{"formula": "orthorhombic yttrium aluminum selenide (Y3AlSe6)", "sg": "Cmc21, No. 36", "xc": "HSE06 hybrid DFT", "calculated least direct gap [eV]": 2.62, "calculated band gap with spin-orbit coupling [eV]": 2.57}
{"formula": "Zr3N4", "sg": "Fd-3m", "xc": "r2SCAN meta-GGA", "calculated least direct gap [eV]": 1.15, "experimental value": "Zr3N4 (cubic (c-Zr3N4), I-43d): band gap 1.6 eV"}
{"formula": "orthorhombic lithium palladium chromium oxide (LiPdCrO4)", "sg": "Imma, No. 74", "xc": "r2SCAN+U shifted to the HSE06 gap", "calculated onset above band gap [eV]": 0.47, "onset of direct absorption at 10 per μm [eV]": 2.90, "direct absorption at 589 nm [per μm]": 0.00, "efficiency of an ideal solar cell 0.5 μm thick by direct absorption [%]": 9.1}
{"formula": "KGdCdTe3", "sg": "Cmcm", "xc": "r2SCAN+rVV10", "sizes of spin moments (with spin-orbit coupling, Gd) [μB]": 7.00}
{"formula": "monoclinic potassium thorium chloride (K2ThCl8)", "sg": "C2/m, No. 12", "xc": "r2SCAN+rVV10", "field gradient Vzz (K) [×10²¹ V/m²]": 1.41, "field gradient's asymmetry (K)": 0.19, "quadrupole coupling size (K) [MHz]": 2.05, "highest NQR line (K) [MHz]": 1.03, "field gradient Vzz (Th) [×10²¹ V/m²]": 9.81, "field gradient's asymmetry (Th)": 0.89}
{"formula": "monoclinic SrAu2Sn2 intermetallic", "sg": "P21/m, No. 11", "xc": "r2SCAN meta-GGA", "colour CIELAB (L*)": 76, "colour CIELAB (a*)": 7, "colour CIELAB (b*)": 2, "colour CIELAB (C*)": 7}
{"formula": "monoclinic C8H7NO3", "sg": "Pc, No. 7", "xc": "r2SCAN+rVV10", "electrons per atom (filled shells, N 2p)": 3.8, "band centre from the valence band top (filled shells, N 2p) [eV]": -6.06}
{"formula": "hexagonal CeAuSn intermetallic", "sg": "P63/mmc, No. 194", "xc": "r2SCAN meta-GGA", "plasma frequency [eV]": 1.19, "rms Fermi velocity [×10⁵ m/s]": 2.70, "resistivity times mean free path [×10⁻¹⁶ Ω m²]": 101, "lowest plasma frequency [eV]": 1.05, "highest plasma frequency [eV]": 1.25, "resistivity times mean free path along best axis [×10⁻¹⁶ Ω m²]": 94.4}
{"formula": "rhombohedral Dy2Cu12Ga5 intermetallic", "sg": "R-3m, No. 166", "xc": "r2SCAN meta-GGA", "width of hyperbolic range [eV]": 0.00, "mean interband ε2 from 800 to 2500 nm": 60}
{"formula": "TlMn3O8", "sg": "C2/m", "xc": "r2SCAN+U", "nearest neighbours (Mn–O) [Å]": 1.61, "nearest neighbours (Tl–O) [Å]": 2.81}
{"formula": "tetragonal indium gallium fluoride (In2GaF5)", "sg": "P4/mmm, No. 123", "xc": "r2SCAN meta-GGA", "shear modulus [GPa]": 9.9, "Young's modulus [GPa]": 26.7, "Poisson ratio": 0.35, "density [g/cm³]": 4.41, "hydrostatic bulk modulus [GPa]": 25.7, "universal anisotropy index": 3.5}
{"formula": "La6TcBr10", "sg": "P-1", "xc": "r2SCAN+rVV10", "largest spin moment within a sphere [μB]": 0.22}
{"formula": "C11H10N2O2", "sg": "P21", "xc": "r2SCAN+rVV10", "mean Bader basin volume (C) [Å³]": 9.7, "mean Bader basin volume (H) [Å³]": 5.8, "mean Bader basin volume (O) [Å³]": 17.7, "mean Bader basin volume (N) [Å³]": 12.6}
{"formula": "triclinic lithium copper bromide (Li2Cu2Br5)", "sg": "P-1, No. 2", "xc": "r2SCAN+rVV10 shifted to the HSE06 gap", "refractive index at long wavelengths": 2.81, "electronic permittivity": 7.87, "birefringence at long wavelengths": 1.589, "birefringence at 589 nm": 1.775, "onset of direct absorption at 1 per μm [eV]": 0.75, "calculated onset above band gap [eV]": 0.04}
{"formula": "RbAgBiCl6", "sg": "C2", "xc": "r2SCAN+rVV10 shifted to the HSE06 gap", "refractive index at 589 nm (at 34° from a)": 1.70, "refractive index at 589 nm (at 38° from c)": 2.05, "refractive index at 589 nm (along b)": 2.15}
{"formula": "thortveitite-type scandium disilicate", "xc": "r2SCAN shifted to the HSE06 gap", "refractive index at long wavelengths": 1.76, "electronic permittivity": 3.09, "refractive index at 589 nm": 1.78, "birefringence at long wavelengths": 0.060, "birefringence at 589 nm": 0.063, "Abbe number": 56, "experimental value": "refractive index 1.756 (thortveitite, single crystal, at 589 nm, least principal value)"}